First-principles data

Task: estimate the DFT (PBEsol) result for the bismuth selenide Bi2Se3 (R-3c) (keeping the Bi2S3 lattice) (remark: doubtful).
Answer: static k value 42
In experiments on unstrained Bi2Se3 (R-3m), the static permittivity is 113 (in the basal plane).

Q: What does PBEsol on HSE06 bands+SOC give for KInO2 (R3m)?
A: The μ_n (directional avg., T = 300 K) is 148.3 cm2/V·s, the 300 K electron mobility parallel to the basal plane is 164.3 cm2/V·s and the c-axis electron mobility μ_n (300 K) is 116.5 cm2/V·s.

Task: estimate the PET-MAD-S 1.6 (machine-learned potential) result for ordered Mg0.4Cd0.6S0.2Se0.8 (R3m).
Answer: average volume per atom 27 Å³/atom

Q: What does hybrid DFT (HSE06) give for Mg3Hg3S4Se2 (P3m1)?
A: The average volume per atom is 25 Å³/atom.

Q: What does DFT (r2SCAN) give for In2Al2N3As (R3m)?
A: The formation enthalpy is -0.5 eV/atom.

Task: estimate the DFT-LDA result for ordered In0.5Al0.5P0.75As0.25 (P-4m2) (keeping the In2Ga2P3As lattice) (remark: without LO-TO splitting).
Answer: top zone-centre optical mode 424 cm^-1

Task: estimate the mTASK result for CsScS2 (P63/mmc).
Answer: electron effective mass m* 0.74 m0

Q: What does HISS give for NiAuIn2 (R3m) (on the lattice of NiAuAg2)?
A: The calculated energy band gap is 0.0 eV.

Q: What does LDA+U give for BaSrMgP2 (Cmc21)?
A: The calculated energy band gap is 0.9 eV.

Q: What does EAM (force field) give for the Ti-Pd-Al compound TiPdAl (P63/mmc)?
A: The average volume per atom is 17 Å³/atom.

Q: What does hybrid DFT (HSE06) give for β-Sn (I41/amd)?
A: The density of states within about 0.2 eV of the Fermi energy is 0.403 states/eV per atom and the average v_F is 14.76 10⁵ m/s.

Task: estimate the DFT (PBEsol) result for ordered ZnSe0.25S0.5Te0.25 (I-4) (biaxially strained by -2% in the (100) plane).
Answer: lowest zone-center optical phonon frequency (negative if imaginary) 68.61 cm^-1, average electronic part of the relative permittivity 7.272 and n_∞ (orientational average) 2.697

Task: estimate the SG4 result for ordered IrGa0.5Al0.5 (P4/mmm).
Answer: density of states within about 0.2 eV of the Fermi energy 0.401 states/eV per atom, average v_F 3.258 10⁵ m/s, Hill-averaged shear modulus G_H 71.00 GPa, isotropic Young's modulus in the Voigt–Reuss–Hill (VRH) scheme 194.7 GPa, C11 297.5 GPa and C12 231.0 GPa

Q: What does DFT (r2SCAN) give for the Sr-Pd-Zn-Ga compound SrPdZnGa (Cm)?
A: The average volume per atom is 23 Å³/atom.

Task: estimate the AM05 result for the zinc indium telluride Zn3In2Te2 (R-3m).
Answer: density of states within about 0.2 eV of the Fermi energy 0.492 states/eV per atom

Task: estimate the GFN1-xTB (tight binding) result for Al3Ga2PAs4 (Imm2) (at 2 GPa).
Answer: average volume per atom 22 Å³/atom

Task: estimate the PET-MAD-S 1.6 (machine-learned potential) result for the magnesium indium sulfide MgIn2S4 (P-42m) (remark: without LO-TO splitting).
Answer: top zone-centre optical mode 343 cm^-1

Q: What does hybrid DFT (HSE06) give for beta1-Cu3Al (Fm-3m) (under uniaxial strain of -0.75% in the [111] direction) (remark: without LO-TO splitting)?
A: The top zone-centre optical mode is 290 cm^-1.

Task: estimate the DFT (r2SCAN) result for Cd2Zn4S5Se (R3m).
Answer: formation enthalpy -0.9 eV/atom

Task: estimate the DFT (PBEsol) result for PtCuPS2 (Cmc21).
Answer: Hill-averaged shear modulus G_H 52.46 GPa, isotropic Young's modulus in the Voigt–Reuss–Hill (VRH) scheme 139.4 GPa, Voigt-Reuss-Hill Poisson ratio ν_VRH 0.329, polycrystalline longitudinal elastic wave velocity v_l 5.332 km/s, polycrystalline transverse sound velocity 2.693 km/s and elastic-constant Debye temperature T_D 355.0 K

Task: estimate the DFT (r2SCAN) result for Ba3Zn2P4 (C2/m).
Answer: lowest zone-center optical phonon frequency (negative if imaginary) 53.65 cm^-1

Q: What does DFT (r2SCAN) give for the potassium molybdenum chloride KMoCl6 (R-3)?
A: The lowest zone-center optical phonon frequency (negative if imaginary) is -319.1 cm^-1.

Task: estimate the SevenNet-0 (machine-learned potential) result for the barium iridium nickel oxide Ba2IrNiO6 (Fm-3m).
Answer: K_0 113 GPa

Task: estimate the DFT (r2SCAN) result for MgLa2GeO6 (C2/m).
Answer: lowest zone-center optical phonon frequency (negative if imaginary) 52.64 cm^-1, average electronic part of the relative permittivity 4.386 and n_∞ (orientational average) 2.094